| crystal | theory | remark | adsorption energy from the free atom (negative if bound) [eV] |
|---|---|---|---|
| a single Mo adatom on two layers of pseudomorphic Ru on Cu(111) | GGA-PBEsol | the same calculation in r2SCAN+rVV10 missed its lab check on metal adatoms; the adatom is partly embedded, or the surface buckles under it; probably depends on the cell's size; the added element's arrangement is assumed | -7.723 |